Computed values

Sc2In2GaN5 [R3m]
functional: DFT-LDA
average volume per atom: 11.1 Å3/atom